DFT results

hexagonal Ru₆YLaB₄ [P6/mmm]; vdW-DF-cx (remark: doubtful: it includes the strain energy of another functional's geometry); mixing energy relative to YRu₃B₂ and LaRu₃B₂ in the P6/mmm structure: 9.006 meV per atom